Formula	Symmetry	Case	Theory	Remark	Vacuum work function [eV]
CFe₂Sc₂Sn₂(010) slab	C2/m	8.4 Å film	vdW-DF	-	3.5
IrRh₄(110) slab	I4/m	12.7 Å film	DFT (PBEsol)	-	4.7
InLaMgSr(110) slab	P4mm	8.4 Å film	MVS	-	3.1
InV₂(110) slab	I4/mmm	8.9 Å film	optB88-vdW	-	4.7
Al₄GePt(101) slab	P4/mmm	13.8 Å film	HISS+SOC	doubtful	4.0
Ru4RhNi	P3m1	(11-20) surface, 5.3 Å film	r2SCAN+rVV10	doubtful: the cells may be in different spin or electronic states, so their differences needn't come from the stated change	4.5
Mg3WN3	Cmcm	(001) surface, 8.9 Å film	vdW-DF-cx	-	3.0
Al₆Ir₅Rh(010) slab	Cmmm	12.7 Å film	DFT (r2SCAN)	-	5.1
Hf₂N₄TiZr(112̄0) slab	R3̄m	7.9 Å film	DFT (r2SCAN)	-	3.3
MgNiSi(100) slab	P4/nmm	7.7 Å film	hybrid DFT (HSE06)	-	4.4
HgTl(110) slab	Pm3̄m	10.6 Å film	HSE03+SOC	-	3.9
Al₂CaGa₂(100) slab	P4/nmm	6.4 Å film	hybrid DFT (HSE06)	-	4.1
AsBa₂(100) slab	I4/mmm	12.3 Å film	optB88-vdW	-	2.6
CuMgSe₄Zn₂(100) slab	I4̄2m	8.4 Å film	hybrid DFT (HSE06)	-	3.7
CuLaZr(100) slab	Cmcm	10.1 Å film	SOGGA	-	3.3
As₂HfNi	-	thin film exposing the (001) face, about 13 Å thick (on the ordered crystal's own axes), with Sb for the outermost As	DFT (r2SCAN)	-	4.5
AlTa₂	-	thin film exposing the (101) face, about 10 Å thick, with B for the outermost Al	DFT (r2SCAN)	-	3.6
CaNi3Sb2	C2/m	(100) surface, 21.3 Å film	DFT (LDA)	-	4.1
Au3GaSn	P21/m	(001) surface, 8.6 Å film	GAM	-	4.2
ZrCuAl	P-6m2	(11-20) surface, 4.2 Å film	WC	-	3.9
AsRhTi(101̄0) slab	P6̄2m	11.1 Å film	DFT (r2SCAN)	-	3.9
AgAu₂GaSc₄(112̄0) slab	R3̄m	11.9 Å film	DFT (PBEsol)	-	3.8
molybdenum disilicide	-	thin film exposing the (001) face, about 8 Å thick, with As for the outermost Si	DFT (PBEsol)	-	4.7
Sc4ZrRh5	P4/mmm	(110) surface, 4.5 Å film	DFT (PBEsol)	-	3.8
CY₃(112̄0) slab	R3̄m	8.9 Å film	r2SCAN+SOC	-	2.9
CoGeLaN(100) slab	P4/nmm	9.6 Å film	v2-sregTM	-	3.2
La2Ni2Ga	C2/c	(010) surface, 11.0 Å film	EV93	-	2.6
IrNi₂Rh(100) slab	I4̄m2	7.2 Å film	MS1	-	5.2
RhV	-	thin film exposing the (001) face, about 13 Å thick (on the ordered crystal's own axes)	DFT (PBEsol)	-	4.9
Br₆Cs₂Ta(0001) slab	P3̄m1	18.8 Å film	r2SCAN+SOC	-	3.5
HfSeTe	Pm	sheet, 1 layer	rVV10	-	5.0
OSiTi₃(110) slab	Cmcm	6.0 Å film	DFT (r2SCAN)	-	3.6